compound, space group, system, functional, result
(110) Heusler AlAu2Mn surface, -, 4.5 Å slab, LDA (VWN), calculated band gap Eg 0.00 eV
alpha-HgI2, P42/nmc, "sheet, 3 layers", DFT (LDA), average electron effective mass 0.26 m₀